| Crystal | Symmetry | System | Method | Remark | Result |
|---|---|---|---|---|---|
| trigonal Ti2Si2MoC5 | P3m1 | Mg-for-Ti substitution (site 1 of 2), 1 of 8 replaced | r²SCAN | - | density of states within about 0.4 eV of the Fermi level 0.250 states/eV per atom |
| rhombohedral potassium calcium bromide(11-20) surface | R-3 | 7.6 Å thick | TM | - | theoretical band gap 4.44 eV |
| Hf3Si | Pm-3n | Ta substituting for Hf, 1 in 24 | PBEsol | - | density of states within about 0.4 eV of the Fermi level 1.068 states/eV per atom |
| monoclinic Hf3Cu6Ga5 | C2/m | neutral Ga monovacancy (5-fold site), 28-atom host supercell, chemical potentials taken from the elemental phases | r2SCAN+SOC | doubtful: it includes the strain energy of another functional's geometry | formation energy 2.20 eV |
| monoclinic GaAl3N2P2(0 1 0) surface | Cm | 3.5 Å thick | r²SCAN | - | surface energy 0.43 J/m² |
| trigonal ScAgP2Se6 | P-31c | two-dimensional (2D) nanosheet, 3-layer stack | r2SCAN+D3(BJ)-ATM | - | electron affinity 4.06 eV |
| Mg10Zn3Ga3 | P-62m | neutral Zn vacancy, 32-atom cell | r²SCAN | - | mean outward shift of the defect site's first shell of neighbours 0.012 Å; largest shift of a host atom 0.111 Å |
| TiTa2Nb6 | C2/m | neutral Ta vacancy, 36-atom cell | r²SCAN | - | density of states within about 0.4 eV of the Fermi level 1.328 states/eV per atom |
| La3Ag2Zn | - | slab model of the (110) surface, thickness ≈ 11 Å, indexed as {110} in the underlying cubic cell | PBEsol+D3(BJ)-ATM | - | work function 2.88 eV |
| trigonal InSbSe3 | P3m1 | two-dimensional (2D) nanosheet, 1L nanosheet | N12-SX | doubtful | ionization potential 5.38 eV |
| hexagonal NbW4CrN6 | P-6m2 | - | HSE06 | not the ground state | density of states within about 0.4 eV of the Fermi level 0.331 states/eV per atom; spin polarisation near the Fermi level 3.35 %; largest spin moment on one atom 2.257 μB |
| monoclinic HfTi2GeO8 | Pm | neutral native Ge interstitial, supercell of 24 atoms | r²SCAN | - | largest shift of a host atom 3.058 Å |
| tetragonal Pb4SnSeTe4(1 1 0) surface | I4mm | 9.5 Å thick | PBEsol | - | electron affinity 3.87 eV |
| rhombohedral La3Ir2 | R-3 | Hf-for-La substitution (14-fold site), 1 of 18 replaced | r²SCAN | - | lattice constant a 8.927 Å; lattice constant c 17.29 Å; mean distance from the doped site to its 14 nearest neighbours 3.208 Å; change in volume per atom -0.976 % |
| tetragonal NdNiSb2(1 0 0) surface | P4/nmm | 4.3 Å thick | PBEsol+SOC | - | net magnetic moment 0.83 μB per atom |
| monoclinic Cs2TlH3F6 | C2/m | - | r²SCAN | doubtful | mean electron effective mass 1.97 electron masses |
| orthorhombic GaSF | Pnnm | two-dimensional (2D) nanosheet, 2-layer stack | HISS | - | ionization potential 9.89 eV |
| trigonal RbAgPtF6 | P312 | neutral interstitial Li, 27-atom host supercell, chemical potentials taken from the elemental phases | MACE-MPA-0+D3(BJ) (machine-learned potential) | - | formation energy -3.02 eV |
| rutile GeO2 | P42/mnm | Mo substituting for Ge, 1 in 16 | PBEsol | - | net spin moment of the cell 1.926 μB |
| monoclinic Bi2In2GaSbSe9 | Cm | - | PET-OMat-S+D3(BJ) (machine-learned potential) | - | formation energy -0.41 eV per atom |
| monoclinic Sn2GeCl8 | P21/c | - | r2SCAN+rVV10 | - | formation energy -1.07 eV per atom |
| monoclinic Hf2Te3Se | Pm | - | r2SCAN+D3(BJ) | - | density of states within about 0.4 eV of the Fermi level 0.162 states/eV per atom; energy of mixing from HfSe2 and HfTe2 in the R-3m structure 7.615 meV/atom |
| zirconium monochloride | - | neutral Cl-on-Zr antisite in a sheet, in the zirconium-rich limit, using a cell of 36 atoms | r2SCAN+SOC | doubtful: it includes the strain energy of another functional's geometry | formation energy 3.12 eV |
| jimboite (Mn3B2O6) | - | F-for-O substitution (site 2 of 2), 1 of 24 replaced | r2SCAN+rVV10 | not the ground state; doubtful: it includes the strain energy of another functional's geometry | substitution energy 1.94 eV |
| trigonal W2Mo4C5Si | P3m1 | Sb-for-Si substitution, 1 of 4 replaced | MS-PBEl | doubtful: it includes the strain energy of another functional's geometry | substitution energy 2.19 eV |
| orthorhombic Pd3Ag4(1 0 0) surface | Immm | 7.0 Å thick | r2SCAN+D3(BJ)-ATM | - | work function 4.47 eV |
| rhombohedral Cs3GaF6(11-20) surface | R-3 | 6.7 Å thick | PET-MAD-S 1.6 (machine-learned potential) | - | surface energy 0.26 J/m² |
| MgLaPd2Ge2 | - | slab model of the (10-10) surface, ca. 8 Å thick, in the ordered crystal's own setting, outermost Pd sites occupied by Ni | HISS+SOC | - | work function 3.81 eV |
| orthorhombic Sc2TiRu3Si3(0 1 0) surface | Amm2 | 5.8 Å thick | HSE12 | - | theoretical band gap 0.00 eV |
| trigonal GaAlAsSb | P3m1 | - | PBE0 | doubtful | theoretical widest gap near the Fermi level 1.174 eV |
| monoclinic Sc4AsTe2Se2 | C2/m | - | WC | - | theoretical band gap 0.00 eV |
| trigonal Fe5Co(11-20) surface | P-3m1 | 5.9 Å thick | vdW-DF2 | - | work function 5.17 eV |